- Cu3Au-type PtNi3: PBEsol+SOC average DOS within approximately ±0.4 eV of the Fermi level 1.558 states/eV per atom, largest on-site spin moment 0.652 μ_B, magnitude of the largest atomic orbital magnetic moment 0.103 μ_B
- K2Pt3Se4 (space group Fmmm): HSE06 D_calc 6.683 g/cm3, average nearest-neighbor distance 2.720 Å, lattice parameter a 6.550 Å, lattice parameter b 11.32 Å, cell length c 13.12 Å, average K-site bond length (15 nearest neighbors) 3.759 Å
- ordered Sr0.5Ca0.5O (space group R-3m), -1.5% equibiaxial strain in (11-20): r2SCAN cell length c 17.07 Å, D_calc 4.352 g/cm3, average nearest-neighbor distance 2.432 Å, min. Ca–1NN distance 2.405 Å, maximum distance from Ca to its first-shell neighbors 2.446 Å, relative change in the (11-20) interplanar spacing 0.986 %
- δ-NiIn (space group Pm-3m): r2SCAN average DOS within approximately ±0.4 eV of the Fermi level 0.470 states/eV per atom, maximum zone-centre vibrational frequency of the computational cell 203.6 cm⁻¹